LAK predicts that TaNiAs (space group Pnma) (r2SCAN structure, axes b < a < c) has a (ρ₀λ)_a, constant mean free path of 44.9 ×10⁻¹⁶ Ω m², a ρλ along the b axis at constant λ of 50.4 ×10⁻¹⁶ Ω m², a resistivity–mean free path product for transport along c, constant-λ approximation of 52.2 ×10⁻¹⁶ Ω m² and a ρ·λ (constant-MFP model, with ρ taken as 3/Tr σ) of 49.0 ×10⁻¹⁶ Ω m².